Computed values

With r2SCAN+rVV10, we obtain for wurtzite-type AlN with indium on 8.33% of the cation sites, filling adjoining basal planes sequentially (Al₄₄In₄N₄₈ periodic cell, no epitaxial constraint, relaxed lattice, free of domain walls) a clamped-ion piezoelectric constant e33 of -0.48 C/m², an internal-strain part of the piezoelectric constant e33 of 1.89 C/m² and a clamped-ion elastic constant C33 of 464 GPa.
Calculations on an O atom (bonded to 4 Hf at 2.03 to 2.32 Å; 2.5 Å from the defect's centre; 3.3 Å into the amorphous HfO2 from the interface) at an O vacancy (charge 0; 4.4 Å into the amorphous HfO2 from the interface) in a stack of amorphous HfO₂/amorphous In₃GaZn₂O₈ heterostructure with HSE06 ΔSCF (remark: atoms' shifts narrowly missed their lab check; one small model of the interface; includes this model's interface dipole) yield a core-level O 1s binding-energy shift (relative to the mean line inside the amorphous In3GaZn2O8 without the defect) of -0.14 eV.